| Crystal | Space group | System | Method | Remark | Result | observed |
|---|---|---|---|---|---|---|
| tetragonal YScAuAg | #99 | - | TPSS | - | mean density of states in a window of roughly ±0.2 eV centred on EF 0.766 states/eV per atom; mean magnitude of the group velocity on the Fermi surface 4.186 10⁵ m/s | - |
| Ba2PbF6 | Immm | +0.8% biaxial strain in the (010) plane | SevenNet-l3i5+D3(BJ) (machine-learned potential) | - | V/N 20 Å^3/atom | - |
| monoclinic CdZn2HgSeTe3 | #8 | +2% isotropic strain within the (001) plane | Stillinger-Weber (force field) | - | strain energy Es 4.980 meV per atom; average in-plane normal stress (+ tensile, − compressive) 1.355 GPa | - |
| monoclinic K2CdSnS3Se | #8 | - | r²SCAN | doubtful | directional harmonic mean hole mass ⟨1/mh*⟩⁻¹ 1.602 m_0 | - |
| monoclinic Rb2CsKAg4Te4 | #12 | - | DD-RSH-CAM | - | computed band gap Eg 1.7 eV | - |
| rhombohedral SnGe3Si6 | #160 | +1.2% isotropic strain within the (0001) plane | r²SCAN | - | V/N 23 Å^3/atom | - |
| trigonal TaMo4VC3 | #156 | - | PBEsol | - | V/N 12 Å^3/atom | - |
| SrCaNI | R3m | on the lattice of SrCaNBr | HSE06 | - | computed band gap Eg 2.9 eV | - |
| trigonal PdAu2InSb | #156 | at the lattice parameters of PdNi2InSb | HSE06 | - | lowest ω_opt(Γ) (< 0 if imaginary) 100.1 cm⁻¹ | - |
| triclinic CsKSb2SSe3 | #1 | -2.25% equibiaxial strain in (001), other strain components zero | HSE06 | - | computed band gap Eg 2.2 eV | - |
| cotunnite (PbCl2) | Pnma | at 4 GPa | PBEsol | - | modulus of rigidity (Hill average) 16.63 GPa; isotropic Young's modulus in the Voigt–Reuss–Hill (VRH) scheme 45.33 GPa; ν_VRH 0.363; speed of sound (longitudinal, polycrystalline) 3.405 km/s; isotropic aggregate VS 1.580 km/s | PbCl2 (orthorhombic, Pnma) at ambient pressure: shear modulus 10.24 GPa (298 K, Hill average of single-crystal constants, Brillouin scattering elastic constants), Poisson's ratio 0.342 (single crystal, 298 K, isotropic Hill average from single-crystal elastic constants, Brillouin scattering), longitudinal speed of sound 2.698 km/s (298 K, isotropic Hill average from single-crystal constants, Brillouin scattering elastic constants), transverse speed of sound 1.323 km/s (single crystal, 298 K, isotropic Hill average from single-crystal elastic constants, Brillouin scattering) |
| tetragonal LiBaScP2 | #119 | - | MACE-MPA-0 (machine-learned potential) | without LO-TO splitting | top zone-centre optical mode 370 cm⁻¹ | - |
| orthorhombic FeP | #63 | - | LDA | - | mean density of states in a window of roughly ±0.2 eV centred on EF 0.649 states/eV per atom; mean magnitude of the group velocity on the Fermi surface 3.251 10⁵ m/s | - |
| rhombohedral Mg3Sn2Se5 | #166 | - | r2SCANh | - | V/N 23 Å^3/atom | - |
| BaSnO2 | Pmmn | - | SevenNet-0 (machine-learned potential) | without LO-TO splitting | top zone-centre optical mode 615 cm⁻¹ | - |
| trigonal Sn3TeS2Se3 | #156 | - | rVV10 | without LO-TO splitting | top zone-centre optical mode 288 cm⁻¹ | - |
| hexagonal Ti6BP2 | #189 | - | LDA | - | mean density of states in a window of roughly ±0.2 eV centred on EF 0.358 states/eV per atom | - |
| hexagonal WNbCSn | #187 | - | MS-B86bl | - | formation energy -0.1 eV atom⁻¹ | - |
| rhombohedral PdPbF6 | #166 | - | DD-r2SCANH | - | computed band gap Eg 4.4 eV | - |
| CdSnO3 | Cmcm | - | HISS | without LO-TO splitting | top zone-centre optical mode 715 cm⁻¹ | - |
| tetragonal SrTiNiAs2 | #119 | - | HSE06 | doubtful | computed Eg^dir 0.600 eV | - |
| tetragonal KZn2AlS4 | #121 | - | optB88-vdW | - | computed band gap Eg 1.6 eV | - |
| rhombohedral Cu3Sn2S2 | #166 | - | SG4 | - | mean density of states in a window of roughly ±0.2 eV centred on EF 0.428 states/eV per atom | - |
| trigonal Rh2In2Sn | #164 | +3% isotropic strain within the (0001) plane | PBEsol | - | mean density of states in a window of roughly ±0.2 eV centred on EF 0.498 states/eV per atom; strain energy Es 24.86 meV per atom; average in-plane normal stress (+ tensile, − compressive) 6.740 GPa | - |
| stannite Cu2ZnGeS4 | #121 | +1.6% uniaxial strain parallel to [001] | HISS | without LO-TO splitting | top zone-centre optical mode 407 cm⁻¹ | - |
| NbS | P-6m2 | -1% biaxial strain in the (10-10) plane | rev-vdW-DF2 | - | lowest ω_opt(Γ) (< 0 if imaginary) 362.1 cm⁻¹ | - |
| BaHfBi2O8 | C2/m | - | PBEsol | without LO-TO splitting | top zone-centre optical mode 713 cm⁻¹ | - |
| cubic Cs3TaS4 | #217 | - | DD-RSH-CAM | - | computed band gap Eg 5.0 eV | - |
| hexagonal V4InZnC2 | #187 | - | HSE06 | - | mean density of states in a window of roughly ±0.2 eV centred on EF 0.320 states/eV per atom | - |
| monoclinic Ca2La4CoNi3 | #8 | +1% isotropic strain within the (001) plane | PET-OMat-S (machine-learned potential) | - | V/N 27 Å^3/atom | - |
| hexagonal Ti2AgPdGa2 | #187 | - | r²SCAN | - | phonon-induced electrical resistivity parallel to the basal plane at 300 K 84.41 μΩ·cm; phonon contribution to the c-axis resistivity at 300 K 19.14 μΩ·cm; λ 0.644; 300 K electron mean free path 2.695 nm | - |
| orthorhombic HfSi2 | #63 | at the lattice parameters of NbSi2 | r²SCAN | - | average nearest-neighbor distance ⟨dNN⟩ 2.495 angstrom; average distance from the Hf site to its 10 nearest neighbors 2.713 angstrom | - |